Computed values

GaSe₂ [P1] was studied in r2SCAN+rVV10 and r2SCAN, where its strongest Raman line equals 234 cm-1, its strongest Raman line percent of area equals 27, its strongest Raman line efficiency equals 22000 ×10⁻⁹ per cm per sr, its total Raman efficiency equals 84000 ×10⁻⁹ per cm per sr and its mean electronic permittivity equals 8.57. Within r2SCAN, Ba2Cu2SeSF2 [P4mm] is found to have a strongest Raman line of 97 cm-1, a strongest Raman line percent of area of 50, a strongest Raman line efficiency of 660 ×10⁻⁹ per cm per sr, a total Raman efficiency of 1300 ×10⁻⁹ per cm per sr and a mean electronic permittivity of 5.25.